First-principles data

At the optB88-vdW level, Nb$_{4}$Co$_{5}$NiAl$_{2}$ (space group Amm2) (remark: doubtful: it includes the strain energy of another functional's geometry) shows a Nb$_{2}$Co$_{3}$Al–Nb$_{2}$Ni$_{3}$Al mixing energy (P63/mmc endmembers as reference) of -2.149 meV atom⁻¹.
At the PBEsol+DMFT level, the (11-20) surface of Nb4ZnSnC2 (space group P-6m2) (6.3 Å film) shows a calculated bandgap of 0.00 eV.
According to HSE06, Be$_{2}$ZnCdSTe$_{3}$ (space group C2) has a calculated bandgap of 2.18 eV.
According to r²SCAN+SOC, the (10-10) surface of Sc6PtSe2 (space group P-62m) (19.4 Å film) has a density of electronic states g(E) within roughly 0.2 eV on either side of the Fermi level of 1.017 states/eV per atom.
Experimentally, undoped GeS2 (amorphous) has an optical gap of 3.15 eV. At the r2SCAN level, the Rh$_{\mathrm{Ge}}$ defect in germanium disulphide (GeS$_{2}$) (space group I$\bar{4}$2d) (1 of 10 replaced) shows a calculated largest E$_{g}$ near the Fermi energy of 0.905 eV and a calculated energy separation between the highest filled and lowest empty states of 0.000 eV.
According to r²SCAN+SOC, the Sn$_{\mathrm{Zn}}^{0}$ defect in BaSnZnSb$_{2}$ (space group Cc) (30-atom supercell, referenced to the pure elements) (remark: doubtful: it includes the strain energy of another functional's geometry) has a defect formation enthalpy ΔH$_{f}$ of 1.01 eV.
According to PBEsol, RbMnO$_{6}$I (space group P312) has a calculated largest E$_{g}$ near the Fermi energy of 0.671 eV and a calculated energy separation between the highest filled and lowest empty states of 0.671 eV.
According to HSE06, the Mg$_{\mathrm{Bi}}$ defect in a sheet of BiSb$_{3}$S$_{3}$Te$_{3}$ (1 of 4 replaced) (remark: doubtful) has an electron work function of 5.54 eV.
At the HSE12 level, Ag$_{2}$N$_{2}$C$_{2}$SO (space group Pm) shows a calculated bandgap of 3.58 eV.
According to PBEsol+DMFT, the (110) surface plane of K$_{3}$CrH$_{6}$ (space group Fm$\bar{3}$m) (8.9 Å thick layer) has a highest long-lived on-site d-electron moment in the paramagnetic (PM) phase of 3.318 Bohr magnetons and a largest unscreened (instantaneous) d-shell local moment of 3.495 Bohr magnetons.
At the SevenNet-l3i5 (machine-learned potential) level, TiVN (space group P21/c) shows a lowest optical phonon frequency at Γ (imaginary shown as negative) of 139.9 cm^-1.
At the r2SCAN level, the Li$_{\mathrm{Al}}$ defect in Nb$_{4}$AlC$_{3}$ MAX phase (12.5% Li substitution) shows an a-axis lattice constant of 3.142 Å, a lattice parameter c of 24.30 Å, a ⟨d$_{NN}$⟩ (dopant site, 12-fold coordination) of 3.029 Å and a relative change in volume per atom of 0.074 %.
According to PBEsol, the Cu$_{\mathrm{Au}}^{0}$ defect in GdAuCu$_{4}$ (space group F$\bar{4}$3m) (24-atom supercell, referenced to the pure elements) has a defect formation enthalpy ΔH$_{f}$ of 1.06 eV.
According to PBEsol, a (110) film of HoPO4 (about 10 Å thick, with S for the outermost O) has a maximum local spin moment of 3.735 Bohr magnetons.
According to PBEsol, YTaIr$_{2}$Sb$_{2}$ (space group Pmn2$_{1}$) has a v$_{t}$ (polycrystal) of 2.381 km/s and a Debye temperature (elastic) of 286.8 K.
According to HSE06, the (010) surface plane of lithium azide (LiN$_{3}$) (8.2 Å thick layer) has an electron affinity of 1.44 eV.